Calculated properties

- trigonal ZnCdSrAs$_{2}$ (P3m1, no. 156), (11-20) surface, d$_{slab}$ = 8.6 Å: GGA-PBE (remark: doubtful: it includes the strain energy of another functional's geometry) surface energy 0.51 J m-2
- orthorhombic Cu$_{2}$NiCo$_{2}$ (Immm, no. 71): GGA-PBEsol V/N 10.7 A^3/atom
- orthorhombic MoW (Cmmm, no. 65), (010) surface, d$_{slab}$ = 6.7 Å: GGA-PBE avg. NN distance r$_{NN}$ 2.688 Å, slab thickness between the outermost nuclei 4.359 Å, shortest interatomic contact 2.666 Å
- cubic CaLi$_{2}$ (Fd-3m, no. 227), point defect V$_{Li}$ (q = 0), 24-atom supercell, Li-rich conditions: PET-OMAD-S (machine-learned potential) E$_{form}$ 0.64 eV
- WZ AlAs, (11-20) surface, d$_{slab}$ = 10.0 Å: rSCAN surface energy 0.77 J m-2
- rhombohedral Cs$_{2}$HF (R-3m, no. 166), (11-20) surface, d$_{slab}$ = 6.6 Å: PET-MAD-S 1.6 (machine-learned potential) surface energy 0.28 J m-2
- ZB GaAs, point defect As$_{Ga}$ (q = 0), 32 atoms per supercell: GGA-PBEsol average displacement of first-nearest-neighbor atoms away from the defect site 0.120 Å, maximum host-atom displacement Δr$_{max}$ 0.120 Å
- orthorhombic SnSiO$_{4}$ (C222$_{1}$, no. 20): GGA-PBEsol average electron effective mass 0.55 m_e
- monoclinic Ag$_{2}$Pd (C2/m, no. 12): MACE-MPA-0 (machine-learned potential) V/N 17.0 A^3/atom
- 2H-WSSe (P63mc), sheet, 3 layers: PBE+D3(BJ) (remark: doubtful) CBM depth below vacuum 3.30 eV
- Cu2InGaO4 (Pmma), neutral In vacancy, 32-atom cell, from the pure elements: SevenNet-l3i5+D3(BJ) (machine-learned potential) E$_{form}$ 5.63 eV
- NaCl-type BiSc: GGA-PBEsol formation energy from the elements -0.73 eV per atom
- rhombohedral Sc$_{2}$OSeTe (R3m, no. 160), (11-20) surface, d$_{slab}$ = 3.7 Å: GGA-PBEsol avg. NN distance r$_{NN}$ 2.321 Å, slab thickness between the outermost nuclei 3.526 Å, shortest interatomic contact 1.867 Å
- monoclinic InCuF$_{4}$ (C2/m, no. 12): GGA-PBEsol unit-cell parameter a 6.907 Å, lattice constant b 7.325 Å, unit cell dimension c 3.348 Å, crystallographic density D$_{x}$ 5.014 g/cc, avg. NN distance r$_{NN}$ 2.026 Å, angle between the a and c axes of the conventional cell 95.89 °
- hexagonal InS (P6$_{3}$/mmc, no. 194), free-standing 2D crystal, 1L nanosheet: LDA average electron effective mass 0.22 m_e
- γ-TiAl (P4/mmm), (110) surface, 6.0 Å film: EAM (force field) surface energy 1.17 J m-2
- monoclinic Zr$_{2}$HfGeSi$_{2}$N$_{8}$ (Pm, no. 6): GGA-PBE crystallographic density D$_{x}$ 5.049 g/cc, avg. NN distance r$_{NN}$ 1.861 Å, unit-cell parameter a 8.284 Å, lattice constant b 3.212 Å, unit cell dimension c 8.286 Å, angle between the a and c axes of the conventional cell 116.2 °
- orthorhombic MoB$_{4}$ (Immm, no. 71): PET-OMAD-S (machine-learned potential) isotropic shear modulus μ (Hill approximation) 224.1 GPa, Young's modulus E in the Hill approximation 527.5 GPa
- antifluorite Li$_{2}$O, (110) surface, d$_{slab}$ = 4.9 Å: GGA-PBE ionization potential (IP) 4.72 eV
- rhombohedral AlInN$_{2}$ (R3m, no. 160), point defect V$_{N}$ (q = 0) (next to 1 Al), 28-site supercell, all Δμ = 0 relative to the elemental phases: PET-OMat-S (machine-learned potential) E$_{form}$ 1.11 eV
- rhombohedral Ga$_{2}$TeSe (R3m, no. 160), free-standing 2D crystal, 3-layer-thick film: HSE06@PBE (remark: doubtful) CBM depth below vacuum 3.62 eV
- CuPt-ordered AlGaAs$_{2}$ (R3m, no. 160), (11-20) surface, d$_{slab}$ = 6.1 Å: LDA (remark: doubtful: it includes the strain energy of another functional's geometry) surface energy 0.89 J m-2
- orthorhombic TiHfC (Cmmm, no. 65), (010) surface, d$_{slab}$ = 11.5 Å: r²SCAN avg. NN distance r$_{NN}$ 2.168 Å, slab thickness between the outermost nuclei 10.54 Å, shortest interatomic contact 2.127 Å
- hexagonal CrMo$_{3}$N$_{4}$ (P-6m2, no. 187), (11-20) surface, d$_{slab}$ = 4.2 Å: r²SCAN (remark: doubtful) surface energy 2.49 J m-2
- As2Te3 (C2/m), sheet, 3 layers: PBE+D3(BJ) cleaving energy 0.60 J m-2
- orthorhombic NiCo$_{2}$Si$_{6}$ (Immm, no. 71), (110) surface, d$_{slab}$ = 9.2 Å: GGA-PBE (remark: doubtful) density of states N(E) averaged over approximately E$_{F}$ ± 0.2 eV 0.360 states/eV per atom
- ZrHf$_{2}$S$_{3}$Se$_{3}$, point defect V$_{S}$ (q = 0) (next to 2 Hf and 1 Zr) in a sheet, 27 atoms per supercell: GGA-PBE E$_{vac}$ − E$_{F}$ 4.88 eV
- CdHgZnS3 (Cm), (010) surface, 8.1 Å film: GGA-PBE ionization potential (IP) 5.91 eV
- hexagonal Ru$_{2}$B$_{3}$ (P6$_{3}$/mmc, no. 194), point defect B$_{i}$ (q = 0), 40 atoms per supercell: GGA-PBE density of states N(E) averaged over approximately E$_{F}$ ± 0.4 eV 0.305 states/eV per atom
- orthorhombic Ta$_{2}$AsP (Imm2, no. 44): GGA-PBE V/N 16.8 A^3/atom
- monoclinic InBiSb$_{2}$Te$_{6}$ (Cm, no. 8): PBE+D3(BJ) unit-cell parameter a 20.00 Å, lattice constant b 4.306 Å, unit cell dimension c 7.429 Å, crystallographic density D$_{x}$ 6.976 g/cc, avg. NN distance r$_{NN}$ 3.012 Å, angle between the a and c axes of the conventional cell 97.42 °
- zinc-blende GeC: LDA isotropic aggregate V$_{P}$ 8.277 km s⁻¹, transverse sound velocity v$_{t}$ of the polycrystalline aggregate 5.117 km s⁻¹, elastic Debye temperature θ$_{D}$ 739.7 K